Calculated properties

OH⁻ attack on Si(SiH3)3–Cl (molecular model of silicon after a halogen etch) in water with rupture of the Si–Cl bond (6 further explicit waters, etchant at 1 mol/L, direct path with no adduct) was studied in PBE0-D3(BJ)/SMD//B3LYP-D4 (remark: this method missed its lab check; rough, as its top isn't a saddle), where its Δ‡G at 25 °C (greatest increase from the reactants or any preceding local minimum) equals 30.6 kJ/mol and its log10 k (Eyring, per bond, k in s⁻¹, 25 °C, 1 M etchant) equals 7.4.

Within r²SCAN+rVV10, a wurtzite-phase AlN (0001) layer between two grounded Ru (0001) contacts (8 cation planes thick, hcp Ru strained to fit the film, abrupt single-domain model, with 1/3 H added for each outermost cation at its top interface, polarized away from the top interface, planes counted from the interface that the polarization points away from) (remark: not checked against measurements) is found to have an out-of-plane polar cation–anion displacement in cation layer 1 of 0.56 angstrom, an out-of-plane polar cation–anion displacement in cation layer 2 of 0.59 angstrom, an out-of-plane polar cation–anion displacement in cation layer 3 of 0.59 angstrom, an out-of-plane polar cation–anion displacement in cation layer 4 of 0.59 angstrom, an out-of-plane polar cation–anion displacement in cation layer 5 of 0.59 angstrom and an out-of-plane polar cation–anion displacement in cation layer 6 of 0.59 angstrom.

Within HSE06 on r²SCAN geometries, an O atom (bonded to 2 In and 1 Ga; to 3 In and 1 Ga without the defect; 2.49 Å from the defect) at an O vacancy with one H 2.8 Å away (charge -1; as H on metal; the missing O was bonded to 1 In, 1 Ga and 2 Zn; the metals nearest to the vacant site are Ga at 1.5 Å, In at 1.8 Å, Zn at 2.7 Å, Zn at 2.9 Å and Zn at 3.0 Å) in amorphous In-Ga-Zn-O (In:Ga:Zn = 3:1:2) (remark: such values missed their lab check; a learned potential made the glass; it may ionize in a larger cell; metals trap two of the electrons, and in HSE06 such forms are almost never as stable as charge +1) is found to have a ¹⁷O quadrupole coupling constant (C_Q) of -3.30 MHz.

The As_Si–Si_C center in 4H-SiC (4H polytype, charge 0, spin 1/2, on the hexagonal site of C and the quasi-cubic site of Si, about Cs symmetry, nucleus: C with 3 Si at 1.87 Å and 1 As at 1.98 Å, 1.98 Å from the atom with the most spin) was studied in r²SCAN on HSE06 geometries (remark: this charge is never the stable one; in a test radical the isotropic part was over 25% off the all-electron value), where its isotropic ¹³C hyperfine coupling constant equals 106 MHz and its ¹³C anisotropic hyperfine parameter b (A∥ = a + 2b) equals 10.4 MHz.

Within HSE06 band edges on the r²SCAN+rVV10 line-up, a shorted capacitor of wurtzite Al0.67Sc0.33N (0001) between Mo(110) electrodes (8 cation planes thick, ordered alloy with zigzag chains of the rarer cation, bcc Mo strained to fit the film, abrupt single-domain model, with W in place of the metal of the electrode's first plane at its top interface, polarized toward the top interface) (remark: this method missed its lab check) is found to have a φBn at the interface where P points from the electrode into the film of 1.43 eV, an n-type Schottky barrier with polarisation pointing towards the interface of 1.84 eV, a Schottky barrier for holes ΦBp (P away from the contact) of 2.84 eV and a hole Schottky barrier height with polarization pointing toward the interface of 2.43 eV.

The reaction Br* + H* → HBr(g) (recombinative desorption) at the two atoms of one dimer (C-Br and C-H) on otherwise H-passivated diamond(001)-2×1 (1.01 nm² cell) was studied in ωB97M-V//r²SCAN+rVV10 (remark: not checked against measurements; the surface rearranged as it relaxed), where its reaction energy including product desorption equals 3.36 eV.

a t-ZrO2 (101) slab in vacuum (P42/nmc, 6 cation layers) (indexed on a 3.6 × 3.6 × 5.2 Å cell, bare, doped with 1 Ce for Zr per 45 Å² cell, dopants in the second cation layer) was studied in r²SCAN+rVV10 (remark: not checked against measurements), where its mean doping-induced bond-vector change in cation layer 1 from the dopant-side face equals 0.22 angstrom, its mean doping-induced bond-vector change in cation layer 2 from the dopant-side face equals 0.14 angstrom, its mean doping-induced bond-vector change in cation layer 3 from the dopant-side face equals 0.06 angstrom, its mean doping-induced bond-vector change in cation layer 4 from the dopant-side face equals 0.02 angstrom, its mean doping-induced bond-vector change in cation layer 5 from the dopant-side face equals 0.01 angstrom and its mean doping-induced bond-vector change in cation layer 6 from the dopant-side face equals 0.02 angstrom.

An In atom (bonded to 6 O at 2.12 to 2.31 Å) in amorphous In-Ga-Zn oxide (In:Ga:Zn = 3:2:1) (defect-free, quenched sample 5) was studied in DFT (r2SCAN) (remark: such values missed their lab check, which had only other elements; a learned potential made the glass), where its ¹¹⁵In nuclear quadrupole coupling constant (C_Q) equals -153 MHz and its quadrupolar asymmetry parameter ηQ equals 0.20.

Within r²SCAN+rVV10, the reaction Si-O + CH3OH → Si-OCH3 + H-O of one molecule with one Si-O bond in porous low-k organosilicate glass (SiCOH) with two methyl groups per three Si atoms (simulated as Si27C18O45H54) (at one 1.64 Å bond picked for a low transition state, with the attacked Si bonded to 3 O and 1 C, and the leaving O to 2 Si at an angle of 128° to the bond) (remark: this method missed its lab check on reaction energies; the glass is a bond-switching model) is found to have a reaction free energy (25 °C, 1 bar of each gas) of 0.18 eV, a reaction free energy (400 °C, 1 bar of each gas) of 0.80 eV and a reaction free energy (900 °C, 1 bar of each gas) of 1.57 eV.

The Be_Ga–Be_Ga center in beta-Ga2O3 (charge -1, spin 1/2, on the Ga site with 4 O at a mean 1.84 Å and the Ga site with 4 O at a mean 1.84 Å, about Cs symmetry, nucleus: O with 1 Be at 1.64 Å and 2 Ga at 1.90 to 1.93 Å, 2.7 Å from the atom with the most spin, mean of 2 alike) was studied in DD-PBE0 on HSE06 geometries, where its a_iso(¹⁷O) equals -2.57 MHz, its A_dip(¹⁷O) (A∥ = A_iso + 2A_dip) equals -3.81 MHz, its ¹⁷O NQCC equals 4.83 MHz and its net spin within the atom's Voronoi cell equals 0.019 electrons.

Be-vacancy-assisted migration of Be-site Ni in wurtzite BeO (path: the lowest for long-range travel within one plane, charge -2) was studied in hybrid DFT (HSE06) (remark: a rival form or path lies close; the supercell may bias an open shell's anisotropy; not checked against measurements), where its dE_m/dε for in-plane biaxial strain, (001) plane (ε > 0 in tension) equals -136 meV/%, its smallest signed change in migration barrier per unit tensile strain over all orientations, uniaxial stress along [100] equals -117 meV/% and its highest change in migration barrier per unit tensile strain over all orientations, uniaxial stress along [100] equals 23 meV/%.

Within DFT (r2SCAN), BeSe in F-43m, #216 (in shear on (111) along [11-2], other stresses relaxed) is found to have a relative change in shear-plane spacing at 42% shear strain of 0.2 %, a relative change in shear-plane spacing at 43.8% shear strain of 0.5 % and a relative change in shear-plane spacing at 44.6% shear strain of 0.8 %.

the gas-phase MoH3Cl2 + AlH3 ligand-exchange product complex before dissociation into MoH4Cl and AlH2Cl (doublet) was studied in PBE0-D3(BJ)//ωB97X-D3(BJ) (remark: not checked against measurements), where its enthalpy at 298 K with respect to the infinitely separated reactants equals -198.3 kJ/mol.

the reaction Si2H6* → 2 SiH3* on Rh(111) precovered with 2.5 Me-amd per nm² (1.57 nm² cell, Me-amd: N,N'-dimethylacetamidinate) was studied in harmonic transition-state theory on r²SCAN+rVV10//rev-vdW-DF2 (remark: the same calculation in rev-vdW-DF2 missed its lab check on clean surfaces' barriers; it may split as it lands; the path may rise further; only an estimate, as no saddle converged; the slab's lower magnetic state isn't used; further bonds break past the saddle), where its log10 k_fwd (s⁻¹) at 200 °C equals 11.5, its log10 k_fwd (s⁻¹) at 300 °C equals 11.6 and its log10 k_fwd (s⁻¹) at 400 °C equals 11.6.

Zr on La's site in hexagonal La2O3 in P-3m1 (charge 0, spin 1/2, about Cs symmetry, nucleus: Zr with 5 O at 2.06 to 2.17 Å, part of the defect and with the most spin) was studied in PBEsol on HSE06 geometries (remark: hardly checked against measurements for such a metal; this charge is never the stable one; much of the isotropic part may be the PAW potential's error; the isotropic part is numerically unsure by about 3 MHz; the orbital term is left out, and may be large; the isotropic part lacks core polarization), where its ⁹¹Zr isotropic hyperfine coupling constant equals -42.6 MHz.

Within r²SCAN+rVV10, the reaction CoCp(CO)2 → Co(C5H5)(CO)* + CO* (dissociative adsorption) on bare Nb(110) (1.23 nm² cell) is found to have a d(Co–C) at the TS (bond cleaved) of 2.52 angstrom and a lower bound on the TS imaginary frequency of 118 cm⁻¹.

the aqueous conversion of [La(SO4)(OH)(H2O)6] (distorted dodecahedral, singlet, ligand bound by 1 sulfuryl O) to [La(SO4)(OH)(H2O)4] (octahedral, singlet, ligand bound by 1 sulfuryl O) (balanced by liquid water; ligand, in any protonation state: sulfate) was studied in r²SCAN-D4/SMD//B3LYP-D4 with no outer waters (remark: not checked against measurements), where its standard Gibbs energy difference (products − reactants) at 25 °C equals 6.9 kJ/mol.

a free-standing (111) film of 6 cation layers cut from polar orthorhombic (Pca21) HfO2 (polar axis c, with 1 × (OH⁻ added on the positive face and H⁺ added on the negative face), doped with 2 Y for Hf and 1 O vacancy per 45 Å² cell, dopants in the middle layers) was studied in LDA on r²SCAN+rVV10 geometries (remark: not checked against measurements; sensitive to the arrangement of H; its sign can depend on which middle layer the dopants took), where its Δ[E_vac(+P face) − E_vac(−P face)] on doping equals 0.04 eV.

Within transition-state theory on r²SCAN+rVV10, Mo/Al(111) (single adatom, 3% biaxial compression) (remark: not checked against measurements; the adatom is metastable, as it's lower once it enters or rearranges the surface; functionals disagree on its spin; the prefactor is assumed, and may be tenfold off) is found to have a k_hop per path along the easiest direction (T = 25 °C) of 2.6e+08 s⁻¹, a k_hop per path along the easiest direction (T = 100 °C) of 2.5e+09 s⁻¹, a k_hop per path along the easiest direction (T = 250 °C) of 3.5e+10 s⁻¹ and a k_hop per path along the easiest direction (T = 400 °C) of 1.6e+11 s⁻¹.

Within hybrid DFT (HSE06), a W-site Nb next to a Se-site P in an unsupported 2H-WSe2 monolayer (remark: such values missed their lab check) is found to have a (1-/2-) thermodynamic transition level above the valence band edge of 1.62 eV, a (1-/2-) thermodynamic transition level below the conduction band edge of 0.46 eV and a CTL (-1/-2) w.r.t. vacuum of -3.85 eV.

gaseous ZrF4(OH2) (name: aquatetrafluorozirconium) was studied in binary-encounter-Bethe (BEB) theory on G0W0 levels//ωB97X-D3(BJ) (remark: not checked against measurements), where its maximum total electron ionization cross section σ_max equals 10.9 Å² and its incident electron energy at maximum ionization cross section equals 110 eV.

Within HSE06 (relaxed in HSE06), one N atom replacing one O atom in amorphous Ga-Zn oxide (Ga:Zn atomic ratio 1:1) (at an O site originally bonded to Ga at 1.85 Å, Ga at 1.89 Å, Zn at 2.12 Å, Zn at 2.25 Å) (remark: a learned potential made the glass; not checked against measurements, and a related check on crystals missed; one site in one model) is found to have a reaction energy for filling the oxygen vacancy with ½N2 (charge state 0 → -1, Fermi level at the CBM, negative if favorable) of -0.53 eV and a reaction energy for filling the oxygen vacancy with ½N2 (charge state +2 → -1, Fermi level at the CBM, negative if favorable) of -1.60 eV.

interstitial H near the interface of orthorhombic HfO2(100) on amorphous SiO2 (0.7 Å into the amorphous SiO2 from interface 1, bonded to 1 O at charge +1, bonded to 1 Si at charge -1) was studied in TASK (remark: one site in one model; shallow levels aren't counted), where its stable charge state (EF at VBM of orthorhombic HfO2) equals 1 e and its favored charge state at EF = EC of orthorhombic HfO2 equals -1 e.

An O atom (bonded to 1 Ga and 3 Zn; 3.22 Å from the defect) at interstitial H (charge -1; as a hydroxyl; nearest metals Ga at 2.5 Å, Zn at 2.5 Å, Zn at 2.6 Å, Ga at 2.7 Å and In at 2.9 Å) in amorphous In-Ga-Zn-O (In:Ga:Zn = 1:3:2) was studied in HSE06 on r²SCAN geometries (remark: such values missed their lab check; a learned potential made the glass; metals trap two of the electrons, and in HSE06 such forms are almost never as stable as charge +1; includes a lasting rearrangement of the glass), where its ¹⁷O quadrupole coupling constant (C_Q) equals -2.83 MHz.

Ce-doped Zn2SnO4 (P4122), 6.25% Ce_Zn, 1.5×10²¹ cm⁻³ (periodic array of neutral dopants, site beside 4 O, at the undoped r2SCAN lattice, site symmetry 2, no spin-orbit coupling) was studied in LAK on r²SCAN geometries (remark: not checked against measurements), where its total moment μ_tot per dopant equals 1.05 μB, its magnetisation projected onto the Ce atom equals 1.01 μB and its local magnetic moment on the neighbors of Ce equals -0.03 μB.

Within r²SCAN+rVV10, Mg_4/WC(0001)-W (clean surface, W-terminated) (lowest heaped or upright form) is found to have a shortest Mg-Mg bond length in the cluster of 2.90 angstrom, a shortest bond length to surface W of 2.86 angstrom, an overall charge state of the cluster from Bader charge analysis of 2.64 e, a Hirshfeld-partitioned net spin moment on the supported cluster of 0.0 μB and a cluster/support interaction energy with the isolated cluster kept at its adsorbed geometry (positive for attraction) of 5.85 eV.

The etch step (*Ge)2(*SiCl)SiCl + Cl(g) → (*Ge)(*SiCl)SiCl2 + *Ge• (Cl• breaking the Si-Ge back bond, from the Si side; Ge in place of two of the site's Si neighbours) on Si(100)-(2×1), with one Cl on each dimer atom (1.18 nm² cell) was studied in r²SCAN+rVV10 (remark: its electronic state is in doubt; without the halogen atom's spin-orbit coupling), where its ZPE correction to the reaction energy (separated reactants → product) equals 0.03 eV.

Within LAK on r²SCAN geometries, an O atom (bonded to 4 In; 3.42 Å from the defect) at an O vacancy holding one H (charge -1; as H on metal; the missing O was bonded to 3 In; nearest metals In at 1.7 Å, In at 1.9 Å, In at 2.2 Å, In at 3.3 Å and In at 3.7 Å) in amorphous In2O3 (remark: such values missed their lab check; a learned potential made the glass; the structure isn't a minimum in HSE06; it may ionize in a larger cell; metals trap two of the electrons, and in HSE06 such forms are almost never as stable as charge +1) is found to have a ¹⁷O quadrupole coupling constant (C_Q) of -1.17 MHz.

Within transition-state theory with Eckart tunneling on PBE0-D3(BJ)//ωB97X-D3(BJ), the vapor-phase protolysis SiH3N(CH3)2 + CH3SH -> SiH2(N(CH3)2)(SCH3) + H2 (remark: the same calculation in ωB97M-V missed its lab check on rates) is found to have a log10 of the high-pressure-limit rate constant (cm³ molecule⁻¹ s⁻¹) at 100 °C of -33.9, a log10 of the high-pressure-limit rate constant (cm³ molecule⁻¹ s⁻¹) at 200 °C of -29.9, a log10 of the high-pressure-limit rate constant (cm³ molecule⁻¹ s⁻¹) at 300 °C of -27.2 and a log10 of the high-pressure-limit rate constant (cm³ molecule⁻¹ s⁻¹) at 400 °C of -25.3.

Within DFT (r2SCAN), interstitial As in Si2N2O in Cmc21 (in the lowest form on its migration path) (remark: a rival form or path lies close; not checked against measurements) is found to have a lowest principal value of the force dipole tensor at defect charge q = +1, Fermi level at the top of the valence band (positive when it dilates the crystal) of 0.3 eV, an intermediate principal value of the force dipole tensor (elastic dipole, positive for dilation of the crystal) in the +1 charge state, EF at the valence band top of 5.4 eV and a most positive principal value of the elastic dipole tensor for charge state +1, Fermi level pinned at the VBM (positive for an expansive defect) of 11.7 eV.

Within harmonic transition-state theory on RPBE//rev-vdW-DF2, the reaction Ru(PhEt)(chd)* → Ru(PhEt)* + chd* on Ru(10-15) precovered with 1.2 PhEt per nm² (1.69 nm² cell, PhEt: ethylbenzene, chd: 1,3-cyclohexadiene) (remark: an adsorbate's ring lies on the surface, and has nearly left its metal; close to its periodic image, so may depend on the cell's size; may be too fast, as any rise to the separated fragments isn't counted) is found to have a log10 k_fwd (s⁻¹) at 200 °C of 8.8, a log10 k_fwd (s⁻¹) at 300 °C of 9.5 and a log10 k_fwd (s⁻¹) at 400 °C of 10.0.

A surface Al atom (bonded to 3 N, and to N of the adsorbate; 0.1 Å above the adsorbate-free surface's top heavy atom; one of 2 alike) beside intact adsorbed Hf(NEtMe)4 on AlN(10-10) (clean surface) (coverage 0.59 per nm²) was studied in HSE06 ΔSCF on r²SCAN+rVV10 geometries (remark: its lab check passed, but had no case like this; partly dissociated, with a bond stretched by over 18%; its calibration, in a metal, may not carry over; at best metastable, as a reacted form is lower), where its Al 2p3/2 BE (vs. E_vac of the adsorbate-free surface, one-point calibration to experiment) equals 77.24 eV.